At the DFT-PBEsol level, SnGe₅C₂ (#35) (P = 2 GPa) (remark: doubtful: the cell's symmetry or starting geometry may have kept it from a lower structure) shows a cell parameter a of 7.110 Å, a b lattice parameter of 7.402 Å, a unit cell dimension c of 5.354 Å, a ρ of 5.963 g/cm³, a mean nearest-neighbor separation of 2.167 Å and a minimum first-shell coordination distance d_min of Ge of 2.068 Å.